{"compound": "AlAuS2", "space_group": "#166", "method": "r2SCAN", "bulk modulus K [GPa]": 88}
{"compound": "TiCoRbSe3", "space_group": "#11", "method": "HSE06", "theoretical Eg (direct) [eV]": 0.94}
{"compound": "Au2SnBi", "space_group": "R-3m", "method": "r2SCAN", "ε2^inter(3 eV)": 5.9, "ε2^inter(5 eV)": 3.2}
{"compound": "HgFrF3", "space_group": "#221", "method": "r2SCAN", "volume [Å³/atom]": 20}
{"compound": "Pd3La4Te8", "space_group": "#115", "method": "r²SCAN+rVV10", "perceptual lightness L*": 74, "CIELAB red-green coordinate a*": -6, "colour coordinate b*": 3, "C* value in CIELAB color space": 7}
{"compound": "Sc8Ga2Bi", "space_group": "C2/m", "method": "r2SCAN", "shear elastic modulus [GPa]": 30.8, "Young's modulus E [GPa]": 80.0, "negative ratio of transverse to axial strain": 0.30, "calculated density [g/cc]": 4.81, "bulk modulus B [GPa]": 66.0, "universal anisotropy index A^U": 2.5}
{"compound": "C7H8KNO3", "space_group": "#14", "method": "r²SCAN+rVV10", "mh* (DOS) [m0]": 13, "effective density of states for holes at T = 300 K [cm^-3]": 1.2e+21, "energy separation between the two highest valence bands [eV]": 0.00}
{"compound": "C15H17N3O3", "space_group": "#2", "method": "r²SCAN+rVV10", "hole mass 15° off the a-axis [m0]": 21, "mh* (20° from b*) [m0]": 44}
{"compound": "AuMg3N", "space_group": "#221", "method": "r2SCAN", "per-atom electron population of the occupied Au(5d) states": 9.8, "centre of gravity of the occupied Au 5d states with respect to the Fermi energy [eV]": -4.92, "per-atom electron population of the occupied N(2p) states": 5.0, "centre of gravity of the occupied N 2p states with respect to the Fermi energy [eV]": -3.66}
{"compound": "SnTi2Zr", "space_group": "#63", "method": "r2SCAN", "elastic constant C11 [GPa]": 152, "elastic constant C12 [GPa]": 83.3, "elastic constant C13 [GPa]": 103, "elastic constant C22 [GPa]": 205, "elastic constant C23 [GPa]": 74.6, "elastic constant C33 [GPa]": 150}
{"compound": "BiMg2O6As", "space_group": "#63", "method": "r2SCAN", "enthalpy of formation [eV per atom]": -2.1}
{"compound": "NpPO4Cl", "space_group": "#12", "method": "r²SCAN+U", "per-atom electron population of the occupied O(2p) states": 4.9, "oxygen 2p band centre (filled states only, valence band top at zero) [eV]": -3.28, "per-atom electron population of the occupied Cl(3p) states": 5.3, "chlorine 3p band centre (filled states only, valence band top at zero) [eV]": -1.41}